{"compound": "amorphous Nb2O5 on monolayer WSe2", "method": "r2SCAN with hybrid band edges", "remark": "a learned potential made the glass; this method failed its lab check", "electron barrier [eV]": -0.594, "hole barrier [eV]": 4.099}